Simulation summary

Hf₀.₅Zr₀.₅O₂:Y,Ga (P21/c monoclinic), Y on 3.12% and Ga on 3.12% of cation sites, compensating vacancies on 1.56% of O sites, stress-free, one quasi-random Hf15Zr15YGaO63 cell; PBEsol (remark: not checked against measurements); minimum pseudocubic lattice parameter 5.121 Å; intermediate-length cell edge in the pseudocubic setting 5.188 Å; length of the longest pseudocubic cell edge 5.291 Å